First-principles data

Crystal	Symmetry	expt.	Functional	Shear modulus [GPa]	E [GPa]
BaRu6O12	I4/m, No. 87	-	r2SCAN meta-GGA	52	140
HfTi7MnB18	R3m	-	r2SCAN meta-GGA	246	554
eta-Nb3Cr3C	-	-	r2SCAN meta-GGA	133	340
Th3Fe14Be	P-62m, No. 189	-	r2SCAN meta-GGA	56	146
ordered W0.5Mo0.5O2	Cmmm, No. 65	-	r2SCAN+U	100	261
Ti3W2B4C3	P-6m2, No. 187	-	r2SCAN meta-GGA	233.9	553
NbMn3Al9	P6_3/mmc, No. 194	-	r2SCAN meta-GGA	61	152
TiFeBe4	P-6m2, No. 187	-	r2SCAN meta-GGA	101	239
Ti2VGa	P4/mmm, No. 123	-	r2SCAN meta-GGA	53	139
Cs2ZnSiS4	C2, No. 5	-	r2SCAN meta-GGA	8	20
NbMnGe	P-62m, No. 189	-	r2SCAN meta-GGA	90	226
TaRu	P2/m, No. 10	TaRu (L1_0, P4/mmm): Young's modulus 250 GPa	r2SCAN meta-GGA	99	264
Li4NbO5	P1, No. 1	-	r2SCAN meta-GGA	48	121
CaLuAgTe3	Pnma, No. 62	-	r2SCAN+rVV10	21	53
SrHf2H6	P4/nmm	-	r2SCAN meta-GGA	24	67
Bi14Mo5O36	C2, No. 5	-	r2SCAN+rVV10	37	95